{"formula": "wurtzite AlN with 41.7% Y on the cation sublattice", "case": "stress-free, one quasi-random Al28Y20N48 cell, lowest unconstrained path found for polarization reversal in 48 formula units", "xc": "DFT-LDA", "remark": "not checked against measurements", "switching barrier [meV per formula unit]": 34.2}
{"formula": "Ga-Zn-O in the amorphous phase (Ga:Zn at. ratio 5:1)", "case": "O atom (neighbours Ga at 1.83 Å (which has 4 O), Ga at 1.87 Å (4 O), Zn at 2.01 Å (4 O); H at 2.13 Å; 2.13 Å from the defect) at interstitial H (charge 0; as H on metal; nearest metals Zn at 1.9 Å, Ga at 1.9 Å, Ga at 2.2 Å, Ga at 2.9 Å and Zn at 2.9 Å)", "xc": "LAK on r2SCAN geometries", "remark": "a learned potential made the glass; this form is never the stable one in HSE06", "net s spin on the atom (in its PAW sphere) [electrons]": 0.006, "net p spin on the atom (in its PAW sphere) [electrons]": 0.106}
{"formula": "interstitial H in amorphous InGaZnO4 (cooled at 270 K/ps)", "case": "168-atom sample no. 3", "xc": "DFT (r2SCAN)", "remark": "a learned potential made the glass; not checked against measurements", "mean energy over all O sites, relative to the most stable form found (charge +1) [eV]": 1.15, "standard deviation of the energy over all O sites (charge +1) [eV]": 0.45}
{"formula": "HfO2", "sg": "Pca2_1", "case": "(Va_O–Va_O) defect complex, charge -1, spin 1/2, on the O site with 4 Hf at a mean 2.18 Å and the O site with 4 Hf at a mean 2.18 Å, about C1 symmetry, nucleus: Hf with 5 O at 2.10 to 2.23 Å, with the most spin", "xc": "PBEsol on HSE06 geometries", "remark": "hardly checked against measurements for such a metal; this charge is never the stable one; the electron may be partly the host's own; the orbital term is left out, and may be large; the isotropic part lacks core polarization", "isotropic ¹⁷⁷Hf hyperfine coupling a [MHz]": -8.47, "axial ¹⁷⁷Hf hyperfine coupling b (A∥ = a + 2b) [MHz]": -5.74}
{"formula": "AlNi", "sg": "Pm-3m", "case": "vacancy-assisted Li migration, on Al's site, paired with a vacancy of Al, rich limits set by the pure elements or spontaneous vacancies, ignoring other compounds", "xc": "PBEsol on r2SCAN geometries", "remark": "the same calculation in r2SCAN missed its lab check; an upper bound; diffusion in real samples may be far faster", "activation energy of diffusion with equilibrium vacancies (Ni-rich) [eV]": 2.96, "activation energy of diffusion with equilibrium vacancies (Al-rich) [eV]": 4.08}
{"formula": "In-Ga-O in the amorphous phase (In:Ga at. ratio 3:1)", "case": "O atom (of a hydroxyl; neighbours In at 2.10 Å (which has 4 O), In at 2.21 Å (6 O); H at 0.983 Å; 0.98 Å from the defect) at interstitial H (charge -1; as a hydroxyl; nearest metals In at 2.6 Å, In at 2.8 Å, In at 2.8 Å, In at 2.9 Å and Ga at 3.0 Å)", "xc": "DFT (r2SCAN)", "remark": "such values missed their lab check; a learned potential made the glass; the structure isn't a minimum in HSE06; it may ionize in a larger cell; metals trap two of the electrons, and in HSE06 such forms are almost never as stable as charge +1; includes a lasting rearrangement of the glass; the sign means little, as η is near 1", "quadrupole coupling C_Q of ¹⁷O [MHz]": -5.29, "field-gradient asymmetry η": 0.94}
{"formula": "the reaction MoO(PhEt)* → MoO* + PhEt* on Mo(321)", "case": "PhEt: ethylbenzene", "xc": "optB88-vdW//rev-vdW-DF2", "remark": "the same calculation in rev-vdW-DF2 missed its lab check", "activation barrier from the adsorbed reactant [eV]": 0.62}
{"formula": "a-SiO2 (4.1 OH/nm²)", "case": "etch step (*O)3SiCl + HF(g) → (*O)2SiClF + *OH (HF breaking the Si-O back bond), at the Si that starts bonded to O at 1.61, O at 1.63, O at 1.64 and Cl at 2.01 Å, whose 1.64 Å bond breaks, 1.45 nm² cell", "xc": "transition-state theory on HSE06-D3(BJ)//r2SCAN+rVV10 with a ωB97M-V cluster correction", "remark": "r2SCAN+rVV10 missed its lab check on barriers; one patch of a glass that a learned potential made; one site of one small amorphous model; the surface is metastable, as it has a lower form", "log10 of the rate of crossing the barrier in s⁻¹ (from the gas at 1 Torr, per free site, 25 °C)": -11.1, "log10 of the rate of crossing the barrier in s⁻¹ (from the gas at 1 Torr, per free site, 250 °C)": -5.4, "log10 of the rate of crossing the barrier in s⁻¹ (from the gas at 1 Torr, per free site, 600 °C)": -2.2, "log10 of the rate constant of crossing the barrier in s⁻¹ (from the adsorbed state, 25 °C)": -11.1, "log10 of the rate constant of crossing the barrier in s⁻¹ (from the adsorbed state, 250 °C)": -1.1, "log10 of the rate constant of crossing the barrier in s⁻¹ (from the adsorbed state, 600 °C)": 4.2}
{"formula": "wurtzite-type ZnO with sodium substituted on 8.33% and indium on 8.33% of the cation sites", "case": "stress-free, one quasi-random Zn40Na4In4O48 cell", "xc": "DFT (r2SCAN)", "remark": "not checked against measurements", "lattice constant a [Å]": 3.298, "lattice constant c [Å]": 5.239}
{"formula": "pristine bixbyite Y2O3(111)", "case": "etch step Cl2(g) → Cl (on 1 O) + Cl (on 3 Y) (Cl2 breaking its Cl-Cl bond), 1.94 nm² cell", "xc": "r2SCAN+rVV10", "zero-point correction to the reaction energy (from the separated reactants to the product) [eV]": 0.03}
{"formula": "In-Zn-O in the amorphous phase (In:Zn at. ratio 1:5)", "case": "O atom (bonded to 4 Zn; 3.58 Å from the defect) at an O vacancy holding two H (charge +2; as one H on metal and a hydroxyl; the missing O was bonded to 1 In and 3 Zn; nearest metals Zn at 1.9 Å, Zn at 2.2 Å, In at 2.3 Å, Zn at 2.8 Å and Zn at 3.1 Å)", "xc": "DFT (r2SCAN)", "remark": "not checked against measurements; a learned potential made the glass; without the cell's charged background, about 0.2 eV higher per unit of positive charge; with the core hole its sign may differ", "initial-state O 1s binding-energy shift (relative to its element's mean in the defect-free film) [eV]": 0.75, "initial-state O 1s binding-energy shift (relative to the same atom without the defect) [eV]": 0.37}
{"formula": "gaseous SnCl(NH2)3", "case": "name: triamidochlorotin", "xc": "ωB97X-D3(BJ)", "Sn-Cl distance [Å]": 2.339, "Sn-N distance (center to ligand) [Å]": 1.999, "Cl-Sn-N angle [degrees]": 109, "N-Sn-N angle [degrees]": 110}
{"formula": "Al", "sg": "Fm-3m", "case": "pair of Ti atoms, each substituting for Al,, 108-site supercell, 4.96 Å apart, on lattice sites 4.88 Å apart, sharing 2 host neighbours", "xc": "DFT (r2SCAN)", "change in the relaxation volume on pairing [Å³]": 0.2, "largest displacement of a host atom [Å]": 0.04, "Bader charge of Ti [e]": 0.91, "shortest Ti-Al distance [Å]": 2.79, "displacement of Ti off the lattice site [Å]": 0.04}
{"formula": "4H-SiC", "sg": "P6_3mc", "case": "Au_C center, 4H polytype, hexagonal (h) C site, charge +3, no free-carrier scattering, 1e20 defects/cm³, averaged over directions", "xc": "PBEsol (partly with r2SCAN force constants) + T-matrix and Boltzmann transport", "remark": "the same calculation in r2SCAN missed its lab check on dopants that give free carriers; the defect's scattering is probably a little low; from a small supercell, whose images affect the defect strongly", "lattice thermal conductivity at 200 K [W/(m K)]": 151, "lattice thermal conductivity at 400 K [W/(m K)]": 104, "lattice thermal conductivity at 600 K [W/(m K)]": 79.6}
{"formula": "lanthanum- and fluorine-doped tetragonal Hf0.5Zr0.5O2 (space group P42/nmc) with La on 3.12% of the cation sites and F on 1.56% of the anion sites", "case": "stress-free, one quasi-random Zr16Hf15LaO63F cell", "xc": "r2SCAN+rVV10", "remark": "not checked against measurements", "mean optical permittivity": 4.89}
{"formula": "methyl-terminated OSG (SiCOH) with Me/Si ≈ 0.33 (Si30C10O55H30 cell)", "case": "reaction Si-CH3 + HF → Si-F + CH4 of one molecule with one Si-CH3 bond, at one 1.83 Å bond picked for a low transition state, with the attacked Si bonded to 3 O and 1 C, and the leaving C to 3 H and 1 Si at angles of 109°, 111° and 113° to the bond", "xc": "r2SCAN+rVV10", "remark": "not checked against measurements; the glass is a bond-switching model", "energy of the molecule beside the bond before it reacts (relative to the free gas and the empty glass) [eV]": -0.31}
{"formula": "two-atom system of uncharged Cs and Hg in free space", "case": "lowest electronic state found, relative to the separate atoms", "xc": "scalar-relativistic LDA", "remark": "not checked against measurements", "interaction energy (1.5 Å apart) [eV]": 46.80, "interaction energy (1.6 Å apart) [eV]": 32.31, "interaction energy (1.8 Å apart) [eV]": 15.85, "interaction energy (2 Å apart) [eV]": 8.069, "interaction energy (2.2 Å apart) [eV]": 4.230, "interaction energy (2.4 Å apart) [eV]": 2.264}
{"formula": "gas-phase Sc(SiH3)Cl2 fragmenting into Sc(SiH3)Cl and atomic chlorine", "xc": "PBE0-D3(BJ)//ωB97X-D3(BJ)", "remark": "not checked against measurements", "bond dissociation energy at 0 K [eV]": 5.19}
{"formula": "gaseous GeCl3(dmae)", "case": "dmae: 2-dimethylaminoethoxo", "xc": "PBE0-D3(BJ)", "dipole moment [D]": 7.07, "HOMO energy [eV]": -8.16, "theoretical HOMO-LUMO gap [eV]": 6.51, "zero-point energy [kJ/mol]": 396.9, "standard entropy at 298 K [J/(mol K)]": 471, "harmonic wavenumber of the strongest infrared band [cm-1]": 1145}
{"formula": "elementary step Ti(CH3C(CH3)O)_ad → Ti_ad + CH3C(CH3)O_ad on aluminum-terminated Al3Ti(110)", "xc": "rev-vdW-DF2", "Ti-O distance in the transition state (breaking bond) [Å]": 3.40, "magnitude of the transition state's imaginary frequency (rigid slab) [cm-1]": 32, "zero-point correction to the forward barrier [eV]": -0.01}
{"formula": "the gas-phase ion-pair formation e⁻ + ZrCp2Cl → ZrCp2⁺ + Cl⁻ + e⁻", "xc": "r2SCAN-D4//ωB97X-D3(BJ)", "remark": "not checked against measurements", "thermochemical threshold energy at 0 K [eV]": 6.96}
{"formula": "NH2NH adsorbed on Rh(211) precovered with 9.4 NH per nm²", "case": "1.07 nm² cell", "xc": "RPBE//rev-vdW-DF2", "remark": "the same calculation in rev-vdW-DF2 missed its lab check on clean surfaces", "formation energy (against NH3(g) and H2(g)) [eV]": 2.27, "change in adsorption energy from the clean surface (positive if weaker) [eV]": 0.97}
{"formula": "4H-SiC (P63mc) with a substitutional In concentration of 1.3×10²¹/cm³ (2.78% of Si lattice sites)", "case": "periodic array of neutral dopants, site beside 4 C (hexagonal), at the undoped r2SCAN lattice, site symmetry 3m, no spin-orbit coupling", "xc": "TASK on r2SCAN geometries", "remark": "not checked against measurements; another form is close in energy, and other methods may prefer it; its carriers are neither clearly free nor bound", "shift on doping of the lowest level into which the conduction band edge splits (minority spin) [eV]": 0.063, "spectral weight of the lowest level into which the conduction band edge splits (minority spin) [%]": 86, "shift on doping of the second-lowest level into which the conduction band edge splits (minority spin) [eV]": 0.343, "spectral weight of the second-lowest level into which the conduction band edge splits (minority spin) [%]": 10}
{"formula": "the transition state of the gas-phase protolysis Ru(EtCp)(dmpd) + N2H4 → Ru(NH2NH)(EtCp) + Hdmpd", "case": "singlet path; Hdmpd: 2,4-dimethyl-1,3-pentadiene, dmpd: 2,4-dimethylpentadienyl", "xc": "ωB97X-D3(BJ)", "H-C distance (forming bond) [Å]": 1.29, "H-C Mayer bond order (forming bond)": 0.67}
{"formula": "bare monoclinic WO3(001)", "case": "ordered monolayer of the carboxylic acid C12H24O3 (R-COOH → RCOO* + H*, R = 11-hydroxyundecyl, H* on a surface anion), 3.69 molecules per nm², 2 per cell", "xc": "optB88-vdW on rev-vdW-DF2 geometries", "remark": "this kind of calculation missed its lab check; such changes were mostly too negative; protons moved, so the layer isn't quite the equation's product", "change in work function on coating (the step in the vacuum level, with no band bending) [eV]": -1.72}
{"formula": "gas-phase ion-pair formation e⁻ + c-C3F6 → C3F5⁺ (SMILES F[C]1C(F)(F)C1(F)F) (rearranged) + F⁻ + e⁻", "case": "parent molecule: hexafluorocyclopropane", "xc": "ωB97M-V//ωB97X-D3(BJ)", "remark": "not checked against measurements", "thermochemical threshold energy at 0 K [eV]": 8.20}
{"formula": "gas-phase dissociative electron attachment e⁻ + CpH → Cp⁻ + H", "case": "parent molecule: cyclopentadiene", "xc": "CCSD(T)//ωB97X-D3(BJ)", "remark": "not checked against measurements", "thermochemical threshold energy at 0 K [eV]": 1.67}
{"formula": "Sr:ZrO2 in the antipolar Pbca phase, 3.12 cation% Sr, with compensating V_O on 1.56% of O sites", "case": "clamped to the polar phase's (001) plane at 0% biaxial strain, in its own lowest orientation, one quasi-random Zr31SrO63 cell", "xc": "HSE06 on r2SCAN+rVV10 geometries", "remark": "not checked against measurements", "highest filled level relative to the polar Pca21 film's (aligned at the anions) [eV]": -0.10, "lowest empty level relative to the polar Pca21 film's (aligned at the anions) [eV]": 0.19}
{"formula": "isolated Ru adatom on Co(0001) under 3% biaxial compressive strain", "xc": "transition-state theory on r2SCAN+rVV10 with RPBE's prefactor", "remark": "not checked against measurements; only a scale, as the barrier is under 3 kT", "rate per path of hopping in the easiest direction (25 °C) [s⁻¹]": 5.4e+11, "rate per path of hopping in the easiest direction (100 °C) [s⁻¹]": 7e+11, "rate per path of hopping in the easiest direction (250 °C) [s⁻¹]": 9.4e+11, "rate per path of hopping in the easiest direction (400 °C) [s⁻¹]": 1.1e+12}
{"formula": "V2N", "sg": "P-31m", "case": "Co diffusing interstitially", "xc": "DFT (r2SCAN)", "remark": "not checked against measurements", "migration barrier (within the (001) plane) [eV]": 1.77, "migration barrier (in all three dimensions) [eV]": 2.10, "solution energy at the highest saddle (against bulk Co) [eV]": 5.32}
{"formula": "α-Al2O3", "case": "H_i center, in the growth that favours it most, with chemical potentials relative to the elements of -0.71 eV for H", "xc": "r2SCAN with HSE06 band edges", "remark": "not checked against measurements", "formation energy with Fermi level at valence band top (charge +1) [eV]": -1.58, "formation energy with Fermi level at valence band top (charge 0) [eV]": 4.34, "formation energy with Fermi level at valence band top (charge -1) [eV]": 9.43, "formation energy with Fermi level in mid gap [eV]": 2.48}
{"formula": "aqueous cleavage of the Si-Si bond of SiH2(OH)-SiH2CH3 (a cluster model of carbon-doped silicon) by F⁻", "case": "3 further explicit waters, etchant at 1 mol/L, associative path", "xc": "B3LYP-D4/C-PCM", "remark": "this method missed its lab check", "Gibbs energy rise at 25 °C (between the two points that set ωB97M-V's barrier) [kJ/mol]": 106.7}